DFT results

formula; space group; case; theory; shortest distance from Li to the nearest Li [Å]; shortest distance from Li to the nearest Al [Å]; shortest distance from Al to the nearest Al [Å]
Al3Li; Pm-3m, no. 221; random substitution of lithium by aluminum, concentration 23% on the lithium sublattice, 5.8 per 100 sites overall; DFT (PBEsol); 3.96; 2.81; 2.81